Simulation summary

RbScSnTe3 (P21/m) / r²SCAN+rVV10 / dNN(Sn–Te) 2.82 angstrom / dNN(Sc–Te) 2.89 angstrom / dNN(Rb–Te) 3.60 angstrom
RbGeBr₂F (P2₁/m) / r²SCAN+rVV10 / dNN(Ge–F) 1.80 angstrom / dNN(Ge–Br) 2.55 angstrom / dNN(Rb–F) 2.76 angstrom
CaScInGa (P4mm) / DFT (r2SCAN) / dNN(Sc–Ga) 2.91 angstrom / dNN(Sc–In) 3.09 angstrom / dNN(Ca–Ga) 3.17 angstrom
PaLi₂K₂Se₄ (C2/m) / r²SCAN+rVV10 / dNN(Li–Se) 2.54 angstrom / dNN(Pa–Se) 2.86 angstrom / dNN(K–Se) 3.36 angstrom
Pt₁₄NiNb (P4/mmm) / DFT (r2SCAN) / dNN(Ni–Pt) 2.73 angstrom / first-neighbor distance r(Pt–Pt) 2.73 angstrom / dNN(Nb–Pt) 2.74 angstrom
Ga₄Au₃PdLa₂ (P-4m2) / DFT (r2SCAN) / dNN(Au–Ga) 2.54 angstrom / dNN(Pd–Ga) 2.56 angstrom / dNN(La–Au) 3.37 angstrom
Ni₃CaB₂ (P6₄22) / DFT (r2SCAN) / dNN(Ni–B) 2.03 angstrom / dNN(Ca–B) 2.74 angstrom
Pt₆Mg₅Sb (Immm) / DFT (r2SCAN) / dNN(Mg–Pt) 2.72 angstrom / dNN(Pt–Sb) 2.79 angstrom
Zn₂CuTi₅ (I4/mmm) / DFT (r2SCAN) / dNN(Ti–Cu) 2.78 angstrom / dNN(Ti–Zn) 2.78 angstrom
VTaTiO₆ (P4₂nm) / r²SCAN+U / dNN(Ti–O) 1.95 angstrom / dNN(Ta–O) 1.97 angstrom / dNN(V–O) 2.01 angstrom
Rh₅Mo (Cmmm) / DFT (r2SCAN) / dNN(Mo–Rh) 2.64 angstrom / first-neighbor distance r(Rh–Rh) 2.65 angstrom
Zn₁₁RuHf (C2/m) / DFT (r2SCAN) / first-neighbor distance r(Zn–Zn) 2.50 angstrom / dNN(Ru–Zn) 2.54 angstrom / dNN(Hf–Zn) 3.02 angstrom
Al₆Ag₅Y₃ (Immm) / DFT (r2SCAN) / dNN(Ag–Al) 2.59 angstrom / dNN(Y–Ag) 3.11 angstrom / dNN(Y–Al) 3.18 angstrom
VSiSb (P4/nmm) / DFT (r2SCAN) / first-neighbor distance r(Si–Si) 2.51 angstrom / dNN(V–Si) 2.56 angstrom / dNN(V–Sb) 2.73 angstrom
GaAgCaSr (F-43m) / DFT (r2SCAN) / dNN(Ca–Ga) 3.28 angstrom / dNN(Sr–Ag) 3.28 angstrom
CeRbSiS₄ (P2₁) / r²SCAN+rVV10 / dNN(Si–S) 2.10 angstrom / dNN(Ce–S) 2.87 angstrom / dNN(Rb–S) 3.35 angstrom
CuLaSi (P6₃/mmc) / DFT (r2SCAN) / dNN(Cu–Si) 2.43 angstrom / dNN(La–Cu) 3.21 angstrom
GaCuSc (P-62m) / DFT (r2SCAN) / dNN(Cu–Ga) 2.52 angstrom / dNN(Sc–Cu) 2.74 angstrom
Ga₃AsTe₃ (Cm) / r²SCAN+rVV10 / dNN(Ga–As) 2.46 angstrom / dNN(Ga–Te) 2.54 angstrom
CrLiK₂Se₄ (Fddd) / r²SCAN+rVV10 / dNN(Cr–Se) 2.26 angstrom / dNN(Li–Se) 2.51 angstrom / dNN(K–Se) 3.36 angstrom
Ga₃Pd₄MgCa₂ (P-4m2) / DFT (r2SCAN) / dNN(Pd–Ga) 2.50 angstrom / dNN(Mg–Pd) 2.63 angstrom / dNN(Ca–Pd) 3.15 angstrom
Ra2GdAmO6 (Fm-3m) / DFT (r2SCAN) / dNN(Am–O) 2.13 angstrom / dNN(Gd–O) 2.27 angstrom / dNN(Ra–O) 3.11 angstrom
Ti5WCo4 (P4/mmm) / DFT (r2SCAN) / dNN(Ti–Co) 2.58 angstrom / dNN(Ti–W) 2.70 angstrom
Zn₅Ag (Amm2) / DFT (r2SCAN) / first-neighbor distance r(Zn–Zn) 2.68 angstrom / dNN(Ag–Zn) 2.70 angstrom
RhNi₂I₆ (C2/m) / r²SCAN+U+rVV10 / dNN(Rh–I) 2.64 angstrom / dNN(Ni–I) 2.71 angstrom
FeGa₂P₃O₁₂ (C2) / r²SCAN+U / dNN(P–O) 1.53 angstrom / dNN(Ga–O) 1.82 angstrom / dNN(Fe–O) 1.86 angstrom
Rh₂NbMg (Fm-3m) / DFT (r2SCAN) / dNN(Mg–Rh) 2.71 angstrom / dNN(Nb–Rh) 2.71 angstrom
Rh₃CoY₄ (P4/mmm) / DFT (r2SCAN) / dNN(Y–Co) 2.94 angstrom / dNN(Y–Rh) 2.95 angstrom
Pt₂Pd₅Cr (Pbam) / DFT (r2SCAN) / dNN(Cr–Pd) 2.70 angstrom / dNN(Pd–Pt) 2.71 angstrom
CaAc2IrO6 (P21/c) / DFT (r2SCAN) / dNN(Ir–O) 2.01 angstrom / dNN(Ca–O) 2.25 angstrom / dNN(Ac–O) 2.50 angstrom
CoTiS2 (Pnma) / DFT (r2SCAN) / dNN(Co–S) 2.15 angstrom / dNN(Ti–S) 2.39 angstrom
ZnAu₄Ba₂Ge₃ (P-4m2) / DFT (r2SCAN) / dNN(Au–Ge) 2.64 angstrom / dNN(Au–Zn) 2.64 angstrom / dNN(Ba–Au) 3.50 angstrom